PbSnI4 in C2/m by r²SCAN+rVV10 → formation energy from the elements -0.6 eV per atom
Mg3Ag4In in P4/mmm by DFT (r2SCAN) → formation energy from the elements -0.2 eV per atom